Calculated properties

DFT-r2SCAN run on zinc-blende gallium monoarsenide [F-43m], gallium-nitrogen pair (Ga_As–N_As), charge -1, Cs symmetry, local vibrational mode: the 3rd highest of 3 (remark: the cell may be too small) finished: fraction of the mode's kinetic energy localized on the defect's N atom = 0.94, fraction of the mode's kinetic energy on a Ga atom 2.08 Å from the defect's N atom = 0.02, angular deviation from ⟨111⟩ of the motion of the nitrogen atom in the defect = 23 degrees
DFT-PBEsol run on Hf0.5Zr0.5O2 in the antipolar Pbca structure, dual-substituted on the cation sublattice with 9.38% Y and 9.38% V, zero external stress, random alloy modelled by one Hf13Zr13Y3V3O64 SQS (remark: not checked against measurements) finished: calculated band gap (counting any defect levels) = 1.71 eV
G0W0@ωB97X-D3(BJ)//ωB97X-D3(BJ) run on gaseous GaMe(NMe2), name: (dimethylamido)(methyl)gallium (remark: not checked against measurements) finished: vertical ionization energy from occupied level 13 (counted from the HOMO, degenerate levels as one) = 19.9 eV, vertical ionization energy from occupied level 14 (counted from the HOMO, degenerate levels as one) = 21.9 eV, vertical ionization energy from occupied level 15 (counted from the HOMO, degenerate levels as one) = 22.7 eV, vertical ionization energy from occupied level 16 (counted from the HOMO, degenerate levels as one) = 25.5 eV, vertical ionization energy from occupied level 17 (counted from the HOMO, degenerate levels as one) = 27.3 eV
ωB97M-V/SMD//B3LYP-D4 run on the aqueous cleavage of the Si-Si bond of Si(SiH3)3-SiH3 (a cluster model of silicon) by HF2⁻ with NH4⁺, 3 further explicit waters, etchant at 1 mol/L, its parts already together, direct path with no adduct (remark: this method missed its lab check) finished: electronic energy change on forming the reactant complex from the isolated reactants = -20.1 kJ/mol, electronic energy of the transition state relative to the separated reactants (Si-F forms, Si-Si breaks and H transfer) = 77.7 kJ/mol, electronic energy of the exit-channel complex relative to the separated-reactant asymptote = -84.3 kJ/mol